Q: What does ωB97X-D3(BJ) give for gaseous MoO(OH)F3?
A: The dipole moment is 2.79 D.

Q: What does ωB97M-V without VV10//ωB97X-D3(BJ) give for gaseous GaH(OiPr) (name: hydrido(isopropoxo)gallium)?
A: The dipole moment is 1.42 D.

Task: estimate the rev-vdW-DF2 result for gaseous Ta(acac)(OEt)4 (from the crystal with space group P21/c, 4 formula units per primitive cell).
Answer: dipole moment 4.28 D and mean Ta-O bond length 1.997 Å

Q: What does PBE0-D3(BJ) give for gaseous Ta(vinyl)Cl4?
A: The dipole moment is 1.77 D, the HOMO energy is -8.55 eV, the calculated HOMO-LUMO gap is 5.20 eV, the zero-point energy is 123.5 kJ/mol, the standard entropy at 298 K is 445 J/(mol K) and the harmonic wavenumber of the strongest infrared band is 367 cm-1.

Task: estimate the scalar-relativistic r2SCAN result for an isolated neutral Ar–Pd atom pair (lowest-energy state found, μ > 0 for Pd(δ+) polarity).
Answer: dipole moment (0.25 Å apart) -0.31 D, dipole moment (0.3 Å apart) -0.64 D, dipole moment (0.35 Å apart) -0.44 D, dipole moment (0.4 Å apart) -3.43 D, dipole moment (0.45 Å apart) -3.82 D and dipole moment (0.5 Å apart) -3.18 D

Task: estimate the ωB97M-V without VV10//ωB97X-D3(BJ) result for gaseous CrOBr3 (name: tribromooxochromium).
Answer: dipole moment 0.63 D

Q: What does ωB97X-D3(BJ) give for gaseous SiBr3NHNH2?
A: The dipole moment is 1.01 D.

Task: estimate the scalar-relativistic r2SCAN result for an isolated pair of neutral Rh and Xe atoms (lowest electronic state found, positive if the Xe end is positive).
Answer: dipole moment (1.4 Å apart) -0.77 D, dipole moment (1.5 Å apart) -0.90 D, dipole moment (1.6 Å apart) -0.88 D, dipole moment (1.8 Å apart) -1.43 D, dipole moment (2 Å apart) -0.95 D and dipole moment (2.2 Å apart) -0.45 D

Task: estimate the ωB97M-V without VV10//ωB97X-D3(BJ) result for gaseous MoF5 (name: molybdenum pentafluoride).
Answer: dipole moment 0.71 D

Q: What does ωB97M-V without VV10//ωB97X-D3(BJ) give for gaseous Rh(CO)(NO) (name: carbonyl(nitrosyl)rhodium)?
A: The dipole moment is 2.22 D.

Task: estimate the ωB97X-D3(BJ) result for gaseous Ta(CH3)Cl4.
Answer: dipole moment 1.41 D

Q: What does ωB97X-D3(BJ) give for gaseous NbH(SiH3NC(CH3)3)(N(CH3)2)3?
A: The dipole moment is 0.38 D.

Q: What does ωB97M-V without VV10//ωB97X-D3(BJ) give for gaseous ScCl2(NEtMe) (name: dichloro(ethylmethylamido)scandium)?
A: The dipole moment is 3.40 D.

Task: estimate the PBE0-D3(BJ) result for gaseous BMe2(NMe2).
Answer: dipole moment 1.20 D, HOMO energy -6.94 eV, calculated HOMO-LUMO gap 6.73 eV, zero-point energy 423.2 kJ/mol, standard entropy at 298 K 372 J/(mol K) and harmonic wavenumber of the strongest infrared band 3013 cm-1

Task: estimate the ωB97M-V without VV10//ωB97X-D3(BJ) result for gaseous GeCl4(py) (name: tetrachloro(pyridine)germanium).
Answer: dipole moment 7.26 D

Task: estimate the scalar-relativistic r2SCAN result for an isolated neutral Kr–Tc atom pair (lowest-energy state found, μ > 0 for Tc(δ+) polarity).
Answer: dipole moment (2.2 Å apart) -3.57 D, dipole moment (2.4 Å apart) -3.14 D, dipole moment (2.6 Å apart) -2.66 D, dipole moment (2.8 Å apart) -2.16 D and dipole moment (3 Å apart) -1.69 D

Task: estimate the scalar-relativistic r2SCAN result for an isolated neutral Ge–Ir atom pair (lowest-energy state found, μ > 0 for Ir(δ+) polarity).
Answer: dipole moment (1.4 Å apart) -0.97 D, dipole moment (1.5 Å apart) -0.55 D, dipole moment (1.6 Å apart) -0.15 D, dipole moment (1.8 Å apart) -0.14 D and dipole moment (2 Å apart) -0.34 D

Task: estimate the scalar-relativistic r2SCAN result for an isolated pair of neutral F and Ne atoms (lowest electronic state found, positive if the Ne end is positive).
Answer: dipole moment (1.3 Å apart) 1.55 D, dipole moment (1.4 Å apart) 1.33 D, dipole moment (1.5 Å apart) 1.12 D, dipole moment (1.6 Å apart) 0.92 D, dipole moment (1.8 Å apart) 0.59 D and dipole moment (2 Å apart) 0.35 D

Q: What does PBE0-D3(BJ) give for gaseous Cu(iPr-fmd) (iPr-fmd: N,N'-diisopropylformamidinato)?
A: The dipole moment is 0.61 D, the HOMO energy is -5.33 eV, the calculated HOMO-LUMO gap is 3.64 eV, the zero-point energy is 564.6 kJ/mol, the standard entropy at 298 K is 466 J/(mol K) and the harmonic wavenumber of the strongest infrared band is 1616 cm-1.

Q: What does rev-vdW-DF2 give for gaseous In2(C7H10F6NO2)2(Me)4 (C7H10F6NO2 has SMILES COCCNCC([O-])(C(F)(F)F)C(F)(F)F) (from the crystal with space group P21/c, 2 formula units per primitive cell)?
A: The dipole moment is 0.00 D, the lowest harmonic wavenumber is 5 cm-1, the mean In-O bond length is 2.323 Å, the mean In-C bond length is 2.162 Å and the mean In-N bond length is 2.535 Å.

Task: estimate the ωB97X-D3(BJ) result for gaseous Ir(SiH2Cl)(MeCp)Cl.
Answer: dipole moment 6.16 D

Task: estimate the PBE0-D3(BJ) result for gaseous NbBr5.
Answer: dipole moment 0.01 D, HOMO energy -8.23 eV, calculated HOMO-LUMO gap 3.97 eV, zero-point energy 11.9 kJ/mol, standard entropy at 298 K 443 J/(mol K) and harmonic wavenumber of the strongest infrared band 297 cm-1

Task: estimate the ωB97M-V without VV10//ωB97X-D3(BJ) result for gaseous FeCl2 (name: iron dichloride).
Answer: dipole moment 0.00 D

Q: What does ωB97M-V without VV10//ωB97X-D3(BJ) give for gaseous IrMeCl3 (name: trichloro(methyl)iridium)?
A: The dipole moment is 1.65 D.